* Mg6AuAg (space group I4/mmm): HSE06 density of states within about 0.2 eV of the Fermi level 0.276 states/eV per atom
* Hf2ZnN (space group P63/mmc), at 6 GPa: rev-vdW-DF2 density of states within about 0.2 eV of the Fermi level 0.392 states/eV per atom